Simulation summary

formula  symmetry  experimental value  theory  remark  result
CaYIn₂Te₄  P2/m, No. 10  -  r2SCAN+rVV10  -  absorptive part of the interband relative permittivity at 3 eV 9.2; absorptive part of the interband relative permittivity at 5 eV 12
RbPuBr₅  C2/c, No. 15  -  r2SCAN+rVV10  -  size of the spin moment per plutonium atom with spin-orbit interaction included 3.82 μB
BaCaMgF₆  P3̄1c, No. 163  -  r²SCAN  -  energy separation between the two highest valence bands 0.00 eV
NaCl-type rubidium iodide  -  pressure slope of the gap = 197 meV/GPa (NaCl structure, from shift of lowest exciton absorption peak, up to 3 kbar, UV absorption under pressure), bulk modulus = 10.6 GPa (rocksalt, 293 K)  r2SCAN+rVV10  -  slope of Eg versus pressure 191 meV/GPa; theoretical slope of Eg versus the natural logarithm of volume -2.41 eV; theoretical dE_g^dir/d ln V -2.41 eV; bulk modulus B 12.6 GPa
Sc₄Mg₃Au  P4/mmm, No. 123  -  r²SCAN  -  theoretical bandgap 0.0 eV
PaAt₄  C2/m, No. 12  -  r2SCAN+rVV10 shifted to the HSE06 gap  -  refractive index at 589 nm at 15° to the c axis 2.25; refractive index at 589 nm in a direction 10° from the a axis 2.34; nb(589 nm) 2.38
CaSnP  P4/nmm, No. 129  -  r2SCAN+rVV10  -  Vzz at the Ca nucleus 3.66 ×10²¹ V/m²; ηQ(Ca) 0.00; magnitude of the Ca quadrupole coupling constant 3.62 MHz; highest NQR transition frequency for Ca 0.775 MHz; Vzz at the Sn nucleus -14.5 ×10²¹ V/m²; ηQ(Sn) 0.00
β-TeO2  Pbca  -  r2SCAN+rVV10  -  hole effective mass along [010] 0.79 m_0; effective hole mass parallel to a 0.91 m_0; mh* (∥ c) 2.6 m_0
Pd₆As₂Se  C2/m, No. 12  -  r²SCAN  -  ρλ product along the least favorable axis 25.7 ×10⁻¹⁶ Ω m²
Ra₂PoF₈  Imm2, No. 44  -  r²SCAN  -  nearest-neighbour Po–F distance 2.12 Å; nearest-neighbour Ra–F distance 2.70 Å
NiPd₃O₆  Cmmm, No. 65  -  r2SCAN+U  -  effective mass of electrons 0.71 m_0
Ag₃ReBr₂F₆  C2/m, No. 12  -  r²SCAN  -  average Bader volume per Ag atom 21.9 Å3; average Bader volume per Re atom 10.3 Å3; average Bader volume per Br atom 31.7 Å3; average Bader volume per F atom 14.3 Å3
Sc₄MgIr₂Ga  R3̄m, No. 166  -  r²SCAN  -  absorptive part of the interband relative permittivity at 0.5 eV 52; absorptive part of the interband relative permittivity at 0.75 eV 41; absorptive part of the interband relative permittivity at 1 eV 28; absorptive part of the interband relative permittivity at 1.25 eV 24; absorptive part of the interband relative permittivity at 1.5 eV 20; absorptive part of the interband relative permittivity at 2 eV 11
Ti₃TaCo₄  R3̄m, No. 166  -  r²SCAN  -  size of the spin moment per cobalt atom with spin-orbit interaction included 1.44 μB; net μ_spin (SOC) 4.57 μB per formula unit
ZrFeAs  I4/mmm, No. 139  -  r²SCAN  -  net magnetization 0.59 T; DOS spin polarization at EF -6 %
YCoCuGe₂  I4̄m2, No. 119  -  r²SCAN  metallic, and in good metals electrons carry most of the heat  bulk/shear modulus ratio 1.67; speed of sound (longitudinal) 5.33 km/s; shear wave velocity 3.08 km/s; Debye sound velocity vD 3.42 km/s; ΘD 401 K; κL,min 0.99 W/mK
Ga2ZrF6  C2/m  -  r2SCAN+rVV10  -  effective mass of electrons 0.78 m_0
Ba₂SrSb₂  P3̄m1, No. 164  -  r2SCAN+rVV10  -  electron eff. mass (ab plane) 0.40 m_0; electron m* (∥ c) 0.41 m_0
MgCo2Sn4  R-3m  -  r²SCAN  -  CIELAB lightness L* 74; a* value 0.00; b* -1; CIELAB chroma C* 1
Cs₃TlNp₂Se₆  C2/m, No. 12  -  r2SCAN+rVV10  -  Cs 5p orbital occupancy per atom 6.0; mean energy of the filled cesium 5p states measured from the valence band edge -8.79 eV; Tl 6s orbital occupancy per atom 1.9; mean energy of the filled thallium 6s states measured from the valence band edge -4.15 eV; Tl 6p orbital occupancy per atom 1.0; Np 6d orbital occupancy per atom 2.3
CoSe (cobalt(II) selenide)  Pmmn, No. 59  -  r²SCAN  -  mean Co spin magnetic moment including the spin polarization it induces 1.98 μB
Ca₂Rh₄PdAs₃  P4̄m2, No. 115  -  r²SCAN  -  bare Drude plasma energy 3.06 eV; smallest principal Drude plasma energy ħω_p 2.41 eV; energy of the lowest plasmon mode 14.47 eV; plasmonic quality factor −ε1/ε2 at 633 nm 0.38; solar absorptance at zero transmittance 43 %; visible transmittance T_vis at a film thickness of 10 nm 31 %
Cs₂BeS₂  P2₁/c, No. 14  -  r2SCAN + spin-orbit coupling  -  VB spin splitting 0.00 meV; linear-in-k valence-band spin-splitting parameter 0.00 eV Å; CB spin splitting 0.00 meV; conduction band spin splitting parameter αc 0.00 eV Å
Tl₃OsBr₂Cl₆  C2/m, No. 12  -  r2SCAN+rVV10  -  DOS effective mass md* of the conduction band 6.7 m_0; electron effective density of states (Nc) at room temperature 4.3e+20 cm⁻³; energy offset of the next same-spin conduction band 0.00 eV; hole effective mass 2.6 m_0; valence band DOS mass 2.2 m_0; effective valence band density of states (300 K) 8.2e+19 cm⁻³
CaGe2O5  P-1  -  r²SCAN  -  Ge 4s orbital occupancy per atom 0.6; mean energy of the filled germanium 4s states measured from the valence band edge -7.72 eV; Ge 4p orbital occupancy per atom 1.0; mean energy of the filled germanium 4p states measured from the valence band edge -4.60 eV; O 2p orbital occupancy per atom 5.1; mean energy of the filled oxygen 2p states measured from the valence band edge -2.56 eV
AuSc6S4  Cmcm  -  r²SCAN  -  ρλ product along the least favorable axis 36.0 ×10⁻¹⁶ Ω m²
Gd₂NBr₃  P1̄, No. 2  -  HSE  -  theoretical bandgap 4.3 eV
In₃Ga₈Sn  P3m1, No. 156  -  r²SCAN  -  mean Bader effective charge QB of In 0.21 e; mean Bader effective charge QB of Ga -0.09 e; mean Bader effective charge QB of Sn 0.10 e
SrY₂Pt₉  R3̄m, No. 166  -  r²SCAN  -  C_abs/V of a small sphere in water (400–700 nm) 15 μm²/μm³; C_abs/V of a small sphere in water (700–1350 nm) 4.5 μm²/μm³
GdRu₃B₂  P6/mmm, No. 191  -  r²SCAN  -  absorptive part of the interband relative permittivity at 3 eV 15; absorptive part of the interband relative permittivity at 5 eV 8.2
BaCa₂RhIn  P4/mmm, No. 123  -  r²SCAN  -  d ln M/d ln V 0.69; bulk modulus B 37.4 GPa
Y₆Ag₅In  Cmmm, No. 65  -  r²SCAN  -  Y 4d orbital occupancy per atom 2.1; occupied Y 4d band center relative to the Fermi level -1.95 eV; Ag 4d orbital occupancy per atom 9.7; occupied Ag 4d band center relative to the Fermi level -5.21 eV; In 5s orbital occupancy per atom 1.2; occupied In 5s band center relative to the Fermi level -5.89 eV